Crystal; Space group; System; Functional; Remark; Result
gas-phase reaction SiH3N(CH3)2 + Al(C2H5)3 → SiH2(CH2CH3)(N(CH3)2) + AlH(C2H5)2; -; -; ωB97X-D3(BJ); -; "R_Si–H (reacting bond in reactant 1) 1.49 Å; Mayer bond order in reactant 1 of the Si–H bond involved in the reaction 0.95; Si Hirshfeld charge (first reactant) 0.34 e; reacting Al-C bond distance in reactant 2 1.96 Å; Al–C Mayer bond order in the second reactant (reacting bond) 1.03; Hirshfeld charge at the Al center of the second reactant 0.57 e"
TaCp adsorbed on N-terminated ε-TaN(10-11); -; -; r²SCAN+rVV10//rev-vdW-DF2; the same calculation in rev-vdW-DF2 missed its lab check; formation energy with Ta(s), CH4(g) and H2(g) as reference states 4.51 eV
GaN (P63mc) with Se on 2.08% of the N sites (9.2×10²⁰ cm⁻³); -; periodic array of neutral dopants, at the undoped r2SCAN lattice, no spin-orbit coupling; TASK on r²SCAN geometries; the same calculation in HSE06 missed its lab check; "Fermi energy referenced to the VBM 4.095 eV; optical band gap widening 1.274 eV; m*_e,opt 0.411 m₀; Drude plasma frequency 1.75 eV"
Ir(CO)3⁻ formation by gas-phase elimination of atomic I from IrI(CO)3⁻; -; -; ωB97M-V//ωB97X-D3(BJ); not checked against measurements; D(0 K) 2.24 eV
a-InGaZnO4; -; "O atom (bonded to 2 Ga and 1 Zn; 2.52 Å from the defect) at an O vacancy holding one H (charge -1; as H on metal; the missing O was bonded to 2 Ga and 2 Zn; nearest metals Zn at 2.0 Å, Ga at 2.0 Å, Zn at 2.0 Å, Ga at 2.4 Å and Zn at 3.3 Å)"; HSE06 on r²SCAN geometries; "such values missed their lab check; a learned potential made the glass; metals trap two of the electrons, and in HSE06 such forms are almost never as stable as charge +1"; oxygen-17 quadrupolar coupling C_Q 3.61 MHz
gaseous SiF3I; -; 10 Pa diluted in 100 Pa N2; unimolecular rate theory on ωB97M-V//PBE0-D3(BJ); this method missed its lab check on main-group rates; "log10 of an upper bound on the total one-step unimolecular decomposition rate in s⁻¹ at 100 °C -29.5; log10 of an upper bound on the total one-step unimolecular decomposition rate in s⁻¹ at 200 °C -20.3; log10 of an upper bound on the total one-step unimolecular decomposition rate in s⁻¹ at 300 °C -14.4; log10 of an upper bound on the total one-step unimolecular decomposition rate in s⁻¹ at 400 °C -10.3; lower-limit temperature for total one-step unimolecular decomposition at 0.01 s⁻¹ 800 °C"
OH-terminated amorphous SiO2 (4.1 OH nm⁻²); -; reaction O-H* + CoCp2 → O-Co(C5H5)* + CpH (CoCp2 = bis(cyclopentadienyl)cobalt), 1.45 nm² supercell; optB88-vdW//r²SCAN+rVV10; "not checked against measurements; one patch of a glass that a learned potential made; other bonds change too; the slab has a lower form"; ΔE_rxn (separated reactants → adsorbed products) -0.89 eV
Al2Nb3C; P4_132; r²SCAN geometry; hybrid DFT (HSE06); -; average Fermi velocity 3.66 ×10⁵ m/s
molybdenum; Im-3m; under uniaxial tension along [221], all other stress components relaxed; DFT (r2SCAN); -; elastic modulus E in the small-strain limit 280 GPa
pristine W(110); -; "reaction [C5H7O2]* + MoOCl4 → Cl* + [C5H7O2]MoOCl3* at a full inhibitor layer of acetylacetone (enol) (bound by Hacac → C5H7O2* + ½ H2; 2.7 per nm²), 1.48 nm² supercell"; r²SCAN+rVV10; "not checked against measurements; other bonds change too; the top may be a constrained point on the way into the layer"; transition-state energy referenced to the reactants at infinite separation -1.25 eV
Si0.5Ge0.5(100)-(2×1) slab whose dimer atoms each carry one H; -; reaction Si-H* + AlMe3 → Si-AlMe2* + CH4 (ligand exchange on a hydrogen-ended surface), 1.22 nm² surface cell; ωB97M-V//r²SCAN+rVV10 with a CCSD(T) cluster correction; "not checked against measurements; one random arrangement of the alloy"; "adsorption energy of the reactant before it reacts (negative values mean binding) -0.56 eV; E(separated products) − E(separated reactants) -0.73 eV; ΔE_rxn from the separated reactants to the adsorbed products, prior to desorption -0.94 eV; energy of desorption of the gaseous product 0.22 eV"
anatase TiO2 with 1 Hf for Ti in 16 formula units; -; stress-free, space group P-4m2; r²SCAN+rVV10; not checked against measurements; "average bond length at the Ti sites 1.947 Å; shortest bond distance involving titanium 1.887 Å; effective coordination number (ECoN) of Ti 6; max. Ti displacement from ideal site 0.07 Å; average bond length at the Hf sites 2.040 Å; shortest bond distance involving hafnium 2.018 Å"
HfZrO4; Pc; C on O's site next to a vacancy of O, polar orthorhombic phase, Hf and Zr in alternate (001) planes, charge -1, spin 1/2, on the O site with 1 Hf and 2 Zr at a mean 2.11 Å and the O site with 2 Hf and 2 Zr at a mean 2.19 Å, about C1 symmetry, nucleus: O with 2 Zr at 2.06 to 2.20 Å and 1 Hf at 2.09 Å, 3.73 Å from the atom with the most spin; hybrid DFT (HSE06); this charge is never the stable one; "isotropic ¹⁷O hyperfine constant A_iso -7.39 MHz; ¹⁷O dipolar hyperfine coupling T (A∥ = a_iso + 2T) -2.43 MHz; oxygen-17 quadrupole coupling constant (QCC) 1.52 MHz; electric field gradient asymmetry parameter 0.50; spin density integrated over the atom's Voronoi cell 0.038 electrons; l = 0 projected spin population in the atom's PAW sphere 0.001 electrons"
Ta-doped 2H-WS2 (P63/mmc) with 2% of W sites substituted (3.7×10²⁰ cm⁻³); -; layered crystal in bulk form, neutral dopant superlattice, r2SCAN+rVV10 cell parameters of the undoped host, SOC excluded; LAK on r²SCAN+rVV10 geometries; not checked against measurements; "energy of the conduction valley at 0.25 of the way from K to H relative to the band edge (undoped host) 0.163 eV; change on doping in the energy of the conduction valley at 0.25 of the way from K to H relative to the band edge 0.007 eV"
amorphous Al2O3 with 7.2 OH per nm²; -; etch step *Al + *OH + HF(g) + NH3(g) → *Al-F + H2O(g) + NH3(g) (HF turning OH into H2O, with NH3 as the proton's relay), 1.11 nm² cell; r²SCAN+rVV10; "one patch of a glass that a learned potential made; the surface is metastable, as it has a lower form"; new aluminum–fluorine bond length in the product 1.66 Å
beta-silicon nitride; -; B_Si–O_N center, ground-state configuration in each charge state; hybrid DFT (HSE06); "the pair may not be bound; not checked against measurements"; "Ω_rel for q = -2 with E_F at the valence-band maximum -4.9 Å^3; charge-state -2 relaxation volume, Fermi level pinned to the conduction band edge -9.3 Å^3; strain derivative of the defect formation energy, dE_f/dε, for biaxial tension in the (001) plane, q = -2, E_F at the VBM 301 meV/%; dE_f/dε for uniaxial stress ∥ [100] (ε > 0 in tension, q = -2, E_F = E_VBM, min. over orientations) 68 meV/%; maximum strain derivative of the defect formation energy over orientations, uniaxial tension along [100], charge state -2, Fermi level at the VBM 115 meV/%"
non-crystalline In–Ga–Zn oxide with [In]:[Ga]:[Zn] = 1:4:1; -; "O atom (neighbours Ga at 1.84 Å (which has 5 O), Zn at 1.99 Å (4 O), In at 2.20 Å (6 O), In at 2.52 Å (6 O); 3.57 Å from the defect) at interstitial H (charge -1; as H on metal; nearest metals Ga at 1.6 Å, Ga at 2.2 Å, Ga at 3.2 Å, Ga at 3.3 Å and In at 3.4 Å)"; DFT (r2SCAN); "such values missed their lab check; a learned potential made the glass; usually not the lowest form at this charge; includes a lasting rearrangement of the glass"; "oxygen-17 quadrupolar coupling C_Q -3.65 MHz; quadrupolar asymmetry parameter η_Q 0.21"
gas-phase dissociative ionization e⁻ + SH(NEt2) → S(NEt2)⁺ + H + 2 e⁻; -; -; ωB97M-V//ωB97X-D3(BJ); not checked against measurements; 0 K thermochemical threshold energy 10.33 eV
gas-phase reaction Zr(NMe2)3(Me-amd) → Zr(NMe2)2(Me-amd) + NMe2; -; Me-amd: N,N'-dimethylacetamidinato; r²SCAN-D4//PBE0-D3(BJ); not checked against measurements; bond strength as the dissociation enthalpy at T = 298 K 327.2 kJ mol⁻¹
the gas-phase abstraction Cu(iPr-amd) + H → Cu(CH3CH(CH3)NC(CH3)NC(CH3)CH3) + H2; -; iPr-amd: N,N'-diisopropylacetamidinate; PBE0-D3(BJ)//ωB97X-D3(BJ); the same calculation in ωB97M-V missed its lab check on activation energies; enthalpy of activation at 298 K (doublet pathway, from separated reactants) -97.4 kJ mol⁻¹
gas-phase reaction Zn(NHMe)2 → ZnH(NHMe) + HN=CH2; -; -; ωB97M(2)//PBE0-D3(BJ); not checked against measurements; reaction enthalpy at 298 K 110.7 kJ mol⁻¹
wurtzite GaN with Ca on 25% of the cation sites and Hf on 25% of the cation sites; -; stress-free, one quasi-random Ga24Ca12Hf12N48 cell; DFT (LDA); the same calculation in r2SCAN+rVV10 missed its lab check; "high-frequency relative permittivity ε_∞ perpendicular to c 6.26; high-frequency dielectric constant parallel to the c axis 6.45"
Dy2O3; Ia-3; interstitial Si; DD-RSH-CAM; -; "d_NN(Si–O) at q = +4 1.61 Å; d_NN(Si–O) at q = +2 1.68 Å; d_NN(Si–O) at q = 0 1.69 Å"
amorphous oxide of In and Zn in the atomic ratio 1:1; -; O atom (bonded to 1 In and 2 Zn at 1.94 to 2.08 Å), defect-free quenched configuration #2; r²SCAN with semicore states; "such values missed their lab check; a learned potential made the glass"; oxygen-17 quadrupolar coupling C_Q 3.30 MHz